{"formula": "TiF₄/purge/Si₂H₆/purge sequence for thermal TiSi₂ ALD on C54-TiSi₂(111) with Si termination", "case": "doses: 10 Pa for 2 s then 100 Pa for 10 s, with 5 s purges", "xc": "a mean-field microkinetic model on optB88-vdW//rev-vdW-DF2 (worse than guessing on published processes)", "remark": "this model missed its lab check; some by-products' volatility is assumed; saturation is unsure, as dense layers rebuild the surface; self-limited growth; the amount may depend on the film's assumed reach", "net Si deposition per ALD cycle at 300 °C [atoms/nm²]": 4.0, "net Ti deposition per ALD cycle at 300 °C [atoms/nm²]": 2.0, "net Si deposition per ALD cycle at 400 °C [atoms/nm²]": 9.2, "net Ti deposition per ALD cycle at 400 °C [atoms/nm²]": 4.6}